{"formula": "rocksalt lanthanum monosulfide", "sg": "Fm-3m", "xc": "revPBE", "electronic density of states near the Fermi level (within about 0.4 eV) [states/eV per atom]": 0.530}
{"formula": "In2BAs3", "sg": "P3m1", "case": "Zn substituting for B, under +3% of biaxial strain in the (0001) plane (on the ordered crystal's own axes), 1 in 4", "xc": "DFT-PBE", "remark": "doubtful: the cells may differ in a second way, such as a distortion that only some of them made, so their differences needn't come from the stated change", "electronic density of states near the Fermi level (within about 0.4 eV) [states/eV per atom]": 0.190}
{"formula": "MoMnCo2P2", "sg": "Pmn21", "xc": "DFT-PBE", "electronic density of states near the Fermi level (within about 0.4 eV) [states/eV per atom]": 0.764, "spin polarization P close to the Fermi level [%]": 5.40, "largest atomic spin magnetic moment [μB]": 2.736}
{"formula": "rocksalt tantalum carbide", "sg": "Fm-3m", "case": "neutral V_Ta, 32-atom cell", "xc": "LAK", "electronic density of states near the Fermi level (within about 0.4 eV) [states/eV per atom]": 0.298}
{"formula": "Pb2CGe", "sg": "R3m", "case": "N_C, 14.3% N", "xc": "DFT-PBE", "electronic density of states near the Fermi level (within about 0.4 eV) [states/eV per atom]": 0.314}
{"formula": "2H-lanthanum dibromide", "case": "Sc_La, 1 in 8", "xc": "optB88-vdW", "remark": "doubtful", "electronic density of states near the Fermi level (within about 0.4 eV) [states/eV per atom]": 0.843}
{"formula": "MoNbS2Se2", "sg": "P3m1", "case": "neutral V_S (next to 3 Mo), 24-atom cell", "xc": "GFN1-xTB (tight binding)", "electronic density of states near the Fermi level (within about 0.4 eV) [states/eV per atom]": 0.615}
{"formula": "rocksalt hafnium nitride", "sg": "Fm-3m", "case": "neutral C_i, 32-atom cell", "xc": "optB86b-vdW", "electronic density of states near the Fermi level (within about 0.4 eV) [states/eV per atom]": 0.272}
{"formula": "Mn2IrGe", "sg": "F-43m", "case": "Sb_Ge, 12.5% Sb", "xc": "DFT-PBEsol", "remark": "doubtful", "electronic density of states near the Fermi level (within about 0.4 eV) [states/eV per atom]": 0.720, "spin polarization P close to the Fermi level [%]": 73.10, "total spin magnetic moment of the cell [μB]": 25.02, "largest atomic spin magnetic moment [μB]": 2.955}
{"formula": "TaNb2N3", "sg": "Pmn21", "case": "S_N (next to 5 Nb and 1 Ta), 8.33% S", "xc": "DFT-PBE", "electronic density of states near the Fermi level (within about 0.4 eV) [states/eV per atom]": 0.122}
{"formula": "ordered W0.2Mo0.8", "sg": "C2/m", "case": "Ta_Mo (next to 6 Mo and 2 W), 12.5% Ta", "xc": "DFT-PBE", "electronic density of states near the Fermi level (within about 0.4 eV) [states/eV per atom]": 0.541}
{"formula": "CdI2-type iron(II) iodide", "case": "Cu_Fe, 1 in 8", "xc": "vdW-DF2", "electronic density of states near the Fermi level (within about 0.4 eV) [states/eV per atom]": 0.884, "spin polarization P close to the Fermi level [%]": -15.55, "total spin magnetic moment of the cell [μB]": 3.371, "largest atomic spin magnetic moment [μB]": 3.475}
{"formula": "WCrAl10", "sg": "P312", "case": "Ga_Al (site 2 of 5), 1 in 30", "xc": "DFT-PBE", "electronic density of states near the Fermi level (within about 0.4 eV) [states/eV per atom]": 0.253}
{"formula": "CoNi3Si8", "sg": "Pmmm", "case": "Sb substituting for Si (next to 1 Co and 3 Ni), 1 in 16", "xc": "optB88-vdW", "electronic density of states near the Fermi level (within about 0.4 eV) [states/eV per atom]": 0.270}
{"formula": "Ti4BNS2", "sg": "P-3m1", "case": "neutral V_B, 32-atom cell", "xc": "DFT-PBEsol", "electronic density of states near the Fermi level (within about 0.4 eV) [states/eV per atom]": 0.401}
{"formula": "wilkmanite (Ni3Se4)", "sg": "C2/m", "xc": "DFT-PBEsol", "electronic density of states near the Fermi level (within about 0.4 eV) [states/eV per atom]": 0.594}
{"formula": "ordered Ga0.25Al0.75As", "sg": "P-3m1", "xc": "PBE+D3", "electronic density of states near the Fermi level (within about 0.4 eV) [states/eV per atom]": 0.304}
{"formula": "Co (cobalt)", "sg": "Fd-3m", "case": "Ag_Co (16-fold site), 1 in 24", "xc": "revPBE", "electronic density of states near the Fermi level (within about 0.4 eV) [states/eV per atom]": 1.152, "spin polarization P close to the Fermi level [%]": -68.43, "total spin magnetic moment of the cell [μB]": 39.28, "largest atomic spin magnetic moment [μB]": 1.771}
{"formula": "Hf3As2S3", "sg": "P-62m", "xc": "revPBE", "electronic density of states near the Fermi level (within about 0.4 eV) [states/eV per atom]": 0.170}
{"formula": "Co4HfZrSi4", "sg": "Cmmm", "case": "Ge_Si (site 1 of 2), 8.33% Ge", "xc": "DFT-PBE", "electronic density of states near the Fermi level (within about 0.4 eV) [states/eV per atom]": 0.594}
{"formula": "SnMoS2Se2", "sg": "P3m1", "xc": "DFT (LDA)", "electronic density of states near the Fermi level (within about 0.4 eV) [states/eV per atom]": 0.222}
{"formula": "Si3GeSn2", "sg": "P3m1", "xc": "WC", "electronic density of states near the Fermi level (within about 0.4 eV) [states/eV per atom]": 0.059}
{"formula": "InLiO", "sg": "P4/mmm", "case": "neutral In interstitial, 24-atom cell", "xc": "DFT-PBEsol", "electronic density of states near the Fermi level (within about 0.4 eV) [states/eV per atom]": 0.149}
{"formula": "CoNi2Si6", "sg": "Immm", "xc": "WC", "electronic density of states near the Fermi level (within about 0.4 eV) [states/eV per atom]": 0.189}
{"formula": "CoAgAl4", "sg": "R-3m", "case": "Zn_Co, 1 in 4", "xc": "DFT (LDA)", "electronic density of states near the Fermi level (within about 0.4 eV) [states/eV per atom]": 0.449}
{"formula": "Ru", "sg": "Fm-3m", "case": "Fe substituting for Ru, 1 in 27", "xc": "LAK", "electronic density of states near the Fermi level (within about 0.4 eV) [states/eV per atom]": 1.071, "spin polarization P close to the Fermi level [%]": -0.31, "total spin magnetic moment of the cell [μB]": 1.003, "largest atomic spin magnetic moment [μB]": 3.261}
{"formula": "ordered Sn0.25Si0.75", "sg": "R-3m", "case": "neutral Sn_i, 32-atom cell", "xc": "DFT-r2SCAN", "electronic density of states near the Fermi level (within about 0.4 eV) [states/eV per atom]": 0.132}
{"formula": "Ba2Mg4Pb3Sb", "sg": "P-4m2", "xc": "r2SCAN+rVV10", "electronic density of states near the Fermi level (within about 0.4 eV) [states/eV per atom]": 0.193}
{"formula": "VAl", "sg": "P-6m2", "case": "neutral Al_V, 36-atom cell", "xc": "DFT (LDA)", "electronic density of states near the Fermi level (within about 0.4 eV) [states/eV per atom]": 0.813}
{"formula": "Ni2AlSb", "sg": "Pmn21", "xc": "optB88-vdW", "remark": "doubtful: it relaxed to a cell whose proportions differ from the given one's by over 8%", "electronic density of states near the Fermi level (within about 0.4 eV) [states/eV per atom]": 0.383}
{"formula": "NaHg", "sg": "Cmcm", "case": "Cd substituting for Na (14-fold site), 25% Cd", "xc": "DFT-r2SCAN", "electronic density of states near the Fermi level (within about 0.4 eV) [states/eV per atom]": 0.380}
{"formula": "hexagonal titanium diboride", "case": "neutral O_i, 24-atom cell", "xc": "DFT-PBEsol", "electronic density of states near the Fermi level (within about 0.4 eV) [states/eV per atom]": 0.183}